## hexagonal ZrO, platinum-for-zirconium substitution (6-fold site), 1 in every 27 substituted
DFT-r2SCAN results
density of electronic states g(E) within roughly 0.4 eV on either side of the Fermi level: 0.217 states/eV per atom

## La2WO6 [No. 14], chlorine-for-oxygen substitution (site 2 of 3), doped with 4.17% chlorine
DFT-HSE06 results
calculated widest gap in the density of states around E_F: 3.294 eV
calculated energy gap between occupied and unoccupied states: 1.499 eV
cell spin magnetic moment: 1 μB

## (10-10) Y2RhGa3 surface [No. 194], slab thickness = 14.2 Å
PET-OMAD-S (machine-learned potential) results
specific surface energy: 1.11 J/m²

## Mg3AuZn8 [No. 8], neutral zinc-on-magnesium antisite (next to 1 Au, 3 Mg and 12 Zn), 36 atoms/cell
DFT-r2SCAN results
average outward breathing displacement of the defect's nearest neighbours: -0.014 angstrom
largest atomic shift in the host crystal: 0.053 angstrom

## (010) InGa3N2As2 surface [No. 8], slab thickness = 9.0 Å
DFT (LDA) results
remark: doubtful: it includes the strain energy of another functional's geometry
specific surface energy: 0.03 J/m²

## Cs3RbMg4P4 [No. 107]
DFT-PBEsol results
average volume per atom: 27.8 Å^3/atom

## 1T-PtS2, iron-for-platinum substitution, doped with 5.56% iron
rVV10 results
remark: doubtful: the moment doesn't fit the electron count, so bands are partly filled on this k-mesh
cell spin magnetic moment: 1.254 μB
maximum spin magnetic moment on a single atom: 1.190 μB

## WMn2Si [No. 225]
vdW-DF2 results
mean Fermi velocity ⟨v_F⟩: 2.172 10⁵ m/s

## ZrSSe [Pmn21], sheet, 3 layers
DFT (LDA) results
remark: doubtful
E_vac − E_VBM: 6.02 eV

## Pb7S3Se4 [No. 8], neutral selenium-on-sulfur antisite (site 2 of 3), 42-atom supercell, referenced to the pure elements
DFT-HSE06 results
remark: doubtful: it includes the strain energy of another functional's geometry
formation energy E_f: -0.07 eV

## (110) YSc2Cu surface [No. 63], slab thickness = 12.7 Å
DFT-PBEsol results
vacuum work function: 3.34 eV

## NbNiGe [No. 139], antimony-for-germanium substitution, 1 in every 10 substituted
PET-OMAD-S (machine-learned potential) results
substitution energy E_sub: 1.24 eV